| crystal | symmetry | case | method | computed smallest direct gap [eV] | measured |
|---|---|---|---|---|---|
| NaBiO2 | C2/c | - | HSE06@PBE | 2.010 | - |
| Ta3Sr2NaO10 | P4/mmm, #123 | - | PBE | 2.514 | - |
| ordered Sn0.5Ge0.5Se0.5Te0.5 | Pmc21, #26 | (100) biaxial strain, ε = -2% | HSE03 | 0.803 | - |
| ZnO | Fm-3m, #225 | in the unit cell of NiO | HSE06 | 5.070 | unstrained ZnO (P63mc): band gap = 3.2 eV (bulk) |
| NaMgAs | P63/mmc | - | LDA | 0.285 | - |
| rock-salt CaO | Fm-3m, #225 | under an applied pressure of 3 GPa | GW (G₀W₀@PBE) | 6.388 | CaO (NaCl structure, Fm-3m) at ambient pressure: smallest direct gap = 6.88 eV (2 K, at X) |
| zinc-blende Si0.5Ge0.5 | - | - | GFN1-xTB (tight binding) | 1.856 | - |
| hexagonal Na3Sb | P63/mmc, #194 | (11-20) biaxial strain, ε = -2.4% | GLLB-SC | 2.021 | Na3Sb (hexagonal, P63/mmc): band gap = 1.1 eV (n-type photocathode) |